[LAK ΔSCF on r2SCAN geometries] monoclinic HfO2(010) between Pt(111) electrodes, Pt atom (bonded to 1 H at 1.58 Å and 9 Pt at 2.68 to 3.08 Å; bonded to the added H; in the electrode's outer plane) at H on O's site (1.7 Å into the monoclinic HfO2(010) from the electrode's outer plane) in a stack (remark: atoms' shifts narrowly missed their lab check; one small model of the interface): core-level Pt 4f binding-energy shift (relative to the same atom without the defect) = 0.44 eV